GaCl$_3$ on clean monoclinic HfO$_2$($\bar{1}$11), molecular adsorbate, areal density 0.76 nm⁻² by r2SCAN+rVV10 => shortest adsorbate–surface Cl–Hf distance 2.76 Å, shortest adsorbate–surface Ga–O distance 1.82 Å, largest Δr(Ga–Cl) upon adsorption 0.144 Å